First-principles data

DFT (r2SCAN) run on ordered InP₀.₅As₀.₅ (11-20) surface (R3m), film thickness 6.3 Å finished: VBM depth below vacuum = 5.25 eV
hybrid DFT (HSE06) run on ordered Cd₀.₅Zn₀.₅S (11-20) surface (R3m), film thickness 3.9 Å finished: VBM depth below vacuum = 6.82 eV
optB88-vdW run on BiSbSTe₂ (R3m), nanosheet, number of layers: 3 (remark: doubtful) finished: VBM depth below vacuum = 4.21 eV
r²SCAN+D3(BJ) run on HfPtS4 (P2/m), sheet, 2 layers (remark: doubtful: the cells may differ in a second way, such as a distortion that only some of them made, so their differences needn't come from the stated change) finished: VBM depth below vacuum = 6.47 eV